Within r²SCAN, Sn2GeC5 (No. 6) is found to have an enthalpy of formation of 1.07 eV per atom.
Ba2MgSeO6 (No. 225) was studied in MACE-MPA-0+D3(BJ) (machine-learned potential), where its enthalpy of formation equals -2.29 eV per atom.